Calculated properties

MgCu2-type ZrZn2 by vdW-DF2 => cell parameter a 7.580 Å [lab value: a = 7.394 Å (MgCu2 type (C15))]